At the the study of adsorption in HSE06+D4 (starting from r2SCAN's structures) level, the (130) surface of Ti4AlN2 (space group Cmcm) shows an adsorption energy of H by HSE06+D4 of -1.30 eV, an adsorption energy of OH by HSE06+D4 of -2.11 eV and an adsorption energy of H less that of OH by HSE06+D4 of 0.81 eV.

According to the study of adsorption in HSE06+D4 (starting from r2SCAN's structures), tetragonal HfTi4N4 (001) (space group No. 87) has an adsorption energy of H by HSE06+D4 of -0.64 eV.